1. gaseous ethylbenzene (PhEt), C atom (bonded to H and 2 C; the highest in binding energy of 3 such; one of 2 alike), free gas-phase molecule: r2SCAN ΔSCF on r2SCAN+rVV10 geometries binding energy E_b of the carbon 1s level with respect to the vacuum level on a scale anchored to one measured peak 290.11 eV, C 1s core-level shift with respect to C bound to 4 H atoms in gaseous CH4 -0.73 eV, initial-state contribution to the C 1s core-level shift relative to C bonded to 4 H in gas-phase CH4 0.65 eV, screening contribution to the C 1s binding energy shift with respect to C bound to 4 H atoms in gaseous CH4 -1.38 eV
2. gas-phase reaction Rh(acac)(C2H4)2 + H2 → RhH(C2H4)2 + Hacac, acac: acetylacetonato: ωB97M(2)//PBE0-D3(BJ) (remark: not checked against measurements) reaction enthalpy at 298 K 150.0 kJ/mol
3. polar orthorhombic (Pca21) ZrO2 with Tm on 18.8% of the cation sites and compensating vacancies on 4.69% of the O sites, stress-free, one quasi-random Zr26Tm6O61 cell, single domain, axis 1 the long one and 3 along the polarization as counted from fluorite: r²SCAN (remark: not checked against measurements; the polar phase is strongly distorted) stiffness matrix element C44 62 GPa, stiffness matrix element C55 59 GPa, stiffness matrix element C66 68 GPa
4. aqueous-phase silicon–nitrogen bond hydrolysis assisted by H2SO4 in silicon nitride modeled as the Si(NH2)2(OH)-NHSiH3 cluster, 3 extra explicit H2O, [preassociated etchant] = 1 M, associative alternative to the lowest-energy path found: LC-ωPBE-D3(BJ)/SMD//B3LYP-D4 (remark: this method missed its lab check; ωB97M-V's Si-N barriers are far below those from measured etch rates) ΔG‡ at 25 °C (maximum rise in G from the reactants or any prior minimum) 46.7 kJ/mol
5. fcc Au, Va_Au–Zr_Au pair, in the most stable geometry along its diffusion pathway: r²SCAN (remark: the same calculation in PBEsol missed its lab check) V_rel -4.1 Å³
6. amorphous In-Ga-Zn oxide (In:Ga:Zn = 4:1:1), In atom (neighbours O at 2.08, 2.08, 2.10, 2.12 and 2.19 Å; nearest metal Ga at 3.01 Å; 2.25 Å from the defect) at an O vacancy (charge +2; the missing O was bonded to 3 In and 1 Zn; nearest metals In at 2.3 Å, In at 2.4 Å, In at 2.4 Å, Zn at 2.7 Å and Ga at 3.6 Å): r2SCAN ΔSCF (remark: not checked against measurements; a learned potential made the glass; includes a lasting rearrangement of the glass; without the cell's charged background, about 0.2 eV higher per unit of positive charge) In 3d chemical shift in binding energy, referenced to the average of all In sites in the defect-free film -0.02 eV
7. WCl6 adsorbed on amorphous Al2O3 with 7.2 OH per nm², coverage 0.90 per nm², intact: HSE06-D3//r2SCAN+rVV10 (remark: not checked against measurements; one small patch, and a learned potential made the glass; the surface is metastable, as it has a lower form; a bond of the surface opens) E_ad (negative values indicate attraction to the surface) -1.02 eV
8. zinc indium gallium oxide (ZnInGaO4) (R3m, #160), Na_Ga, ordered host, 1×10²⁰ defects per cm³ in charge state -2, excluding free-carrier scattering: HSE06 (partly with r2SCAN force constants) + T-matrix and Boltzmann transport (remark: the same calculation in r2SCAN missed its lab check on dopants that give free carriers; the defect's scattering is probably a little low; the real, disordered material conducts heat much less well) in-plane (⊥ c) lattice thermal conductivity at 300 K 24.2 W/m-K, phonon thermal conductivity parallel to the c-axis at T = 300 K 17.4 W/m-K
9. gas-phase reaction Ru(cymene)(chd) → Ru(cyclo[C(CH3)CHCHC(CHCH3)CHCH])(chd) + CH3, chd: 1,3-cyclohexadiene, cymene: p-cymene: ωB97M-V//PBE0-D3(BJ) (remark: not checked against measurements) reaction enthalpy at 298 K 334.9 kJ/mol
10. amorphous indium gallium zinc oxide with an atomic ratio of In:Ga:Zn = 2:3:1, O vacancy holding one H (charge 0; as H on metal; the missing O was bonded to 1 In and 2 Ga; nearest metals In at 2.0 Å, Zn at 2.2 Å, In at 3.1 Å, Ga at 3.2 Å and Ga at 3.2 Å): r²SCAN (remark: not checked against measurements; a learned potential made the glass; this form is never the stable one in HSE06) rms EPR linewidth ΔB_rms (whole pattern, In, Ga and H hyperfine structure) 443.4 mT, second-moment width √M_2 of the full In, Ga and H ESR hyperfine envelope omitting the nucleus with the largest share of M_2 27.0 mT, spin delocalization (participation ratio, fraction of the ~170-atom cell) 0.041
11. gas-phase dissociative electron attachment e⁻ + SiMe(OH)3 → Si(OH)3⁻ + CH3: B2GP-PLYP-D3(BJ)//ωB97X-D3(BJ) (remark: not checked against measurements) minimum energy thermochemically required for the reaction at 0 K 2.81 eV
12. zinc-blende GaP (F-43m, #216), Va_P–Va_Ga pair, charge -3, spin 1/2, about Cs symmetry, nucleus: P with 4 Ga at 2.35 to 2.41 Å, 2.41 Å from the atom with the most spin: r2SCAN on HSE06 geometries Voronoi spin population of the atom 0.059 electrons